Computed values

Calculations on the reaction HfF3* → HfF2* + F* on Hf/N-terminated HfN(100) with optB88-vdW//rev-vdW-DF2 (remark: this method puts whole depositions too far uphill) yield a surface reaction energy ΔE, each adsorbate in its own cell of 0.19 eV.

With LAK on r2SCAN geometries, we obtain for an O atom (bonded to 1 Ga and 3 Zn at 1.94 to 2.05 Å) in amorphous Ga-Zn-O with Ga:Zn = 1:5 (non-defective cell, melt-quench realization 3) (remark: such values missed their lab check; a learned potential made the glass) a NQCC C_Q for ¹⁷O of -2.45 MHz.

Calculations on an ordered monolayer of the carboxylic acid C13H26O2 (R-COOH → RCOO* + H*, R = dodecyl, H* on a surface anion) on clean wurtzite ZnO(10-10) slab (3-molecule cell, 4.47 molecules/nm²) with r2SCAN+rVV10 on rev-vdW-DF2 geometries (remark: this kind of calculation missed its lab check; such changes were mostly too negative) yield a surface-dipole contribution to the work function change on coating (vacuum-level step, no band bending) of -0.50 eV.

With PBEsol on r2SCAN geometries, we obtain for a recoil event initiated on the aluminum sublattice of Al2O3 (corundum structure, PKA coordinated by 6 O, 190-atom supercell, T = 0 K, recoil direction about 3° from [000-1] and 61° from the direction to a bonded neighbor, impact parameter 0.2 Å with the Al atom 3.8 Å ahead, single trajectory at a PKA energy of 15.7 eV) (remark: not checked against measurements) a highest potential energy of any trajectory frame, referenced to the ideal crystal of 10.78 eV.

Calculations on the ligand transfer F* + SiHCl(CH3)2 → Cl* + SiHF(CH3)2, which hands Cl to a top Sc atom (originally bonded to 5 F) on ScF3(100) at its fivefold site (cell area 1.62 nm²) with ωB97M-V//r2SCAN+rVV10 (remark: not checked against measurements) yield an E(most strongly bound state found) − E(separated reactants) of -1.67 eV and a reaction energy from the strongest-bound state located to the separated products of 1.28 eV.

Calculations on an N atom (in C6H19N3OTa; bonded to 2 C and Ta) of the adsorbed product of the step O-Ta(NMe2)4* + H2O → O-Ta(NMe2)3(OH)* + HNMe2 (earlier: Ta(NMe2)5 binds at O-H and loses NMe2 as HNMe2) on hydroxylated h-La2O3(0001) with 10.0 OH nm⁻² (adsorbed at a surface density of 0.83 × 10¹⁴ per cm²) with r2SCAN ΔSCF on r2SCAN+rVV10 geometries (remark: its lab check passed, but had no case like this; one of several forms of this termination; the surface is metastable, as it has a lower form; the product may have lower forms; a little less sure, as it converged slowly) yield a N 1s core-level binding energy (CLBE, from the surface's pre-adsorption vacuum level, aligned to one measured peak) of 400.87 eV.

With HSE06 hybrid DFT, we obtain for Rh on In's site in bixbyite In2O3 (Ia-3) (on the In site with 6 O neighbours at a mean 2.18 Å, net spin 2 μB at charge +2 and 1 μB at charge +1) (remark: such values missed their lab check) an emission linewidth at 0 K for electron capture by the +2 charge state of 0.47 eV.

Calculations on Re interstitial in a-Ta39Al14N47 (relaxed from the largest voids, site-averaged) with RPBE on r2SCAN geometries (remark: not checked against measurements; a learned potential made the glass) yield an E_sol (ref. bulk Re) of 2.30 eV.

With r2SCAN on r2SCAN+rVV10 geometries, we obtain for a surface O atom (bonded to H, and to Si of the adsorbate; 1.9 Å above the adsorbate-free surface's top heavy atom) beside reacted SiH3(NMe2) (split into C2H7NSi (on Ir and O), H (on Ir) and OH (with O from the slab, with no bond to the surface)) on Ir(111) slab with a p(2×2) array of O adatoms in threefold fcc positions (¼ monolayer) (adsorbed at a surface density of 0.98 × 10¹⁴ per cm²) (remark: other products may be lower) a Q_Bader of O (ground state) of -1.44 e and a final-state partial charge on O from Bader analysis, including the charge of the core hole of -0.91 e.

With r2SCAN+rVV10, we obtain for the band of the symmetric Mo-O stretch of O bonded to Ga and Mo (mixed with the Ga-O stretch of O bonded to Ga and Mo; one mode per cell) at the reacting site after the step O-H* + O-MoO2Cl* → (O)2MoO2* + HCl (earlier: MoO2Cl2 binds at O-H and loses Cl as HCl) on amorphous InGaZnO4 slab bearing 6.9 OH per square nanometer of surface (simulation cell of 1.2 nm²) (remark: not checked against measurements; one small patch, and a learned potential made the glass; the product may have lower forms) an infrared intensity I⊥ (per cell, field perpendicular to the surface plane) of 16 km/mol.

With LAK on r2SCAN geometries, we obtain for an O atom (bonded to 1 In and 2 Ga at 1.84 to 2.11 Å) (the higher in coupling of 2 such) in amorphous In-Ga-Zn oxide (In:Ga:Zn = 2:3:1) (defect-free, quenched sample 6) (remark: such values missed their lab check; a learned potential made the glass) a NQCC C_Q for ¹⁷O of 3.89 MHz.

With rev-vdW-DF2//r2SCAN+rVV10, we obtain for the reaction Cl(g) → Cl(surface) on initially unpassivated gold (111) surface with chlorine adsorbed to an areal density of 20.6 atoms/nm² (cell area 0.87 nm²) (remark: r2SCAN+rVV10 missed its lab check; a lower structure may exist; a rebuilt layer, which a real surface needn't reach) a mean ΔE_rxn from zero up to this coverage of -2.04 eV.